Computed values

[HSE06] AgCdVSO₃ [#1], on the lattice of AgZnVSO3: computed band gap Eg = 2.75 eV
[HSE06] SrAl [I4/mmm]: computed band gap Eg = 0.00 eV
[DSH] Ba4As2HBr [R-3m]: computed band gap Eg = 2.55 eV
[HSE06] manganese diantimonide [#58] (remark: doubtful: it relaxed to a cell whose proportions differ from the given one's by over 8%): computed band gap Eg = 0.00 eV
[HSE06] CuAgGa2Br8 [C2]: computed band gap Eg = 3.45 eV
[DSH] ordered K₁.₅Li₀.₅O [#224]: computed band gap Eg = 4.58 eV
[M06-SX] CuAl₃ [#164]: computed band gap Eg = 0.00 eV
[HSE06] Mg₆CuGa₂ [#189]: computed band gap Eg = 0.00 eV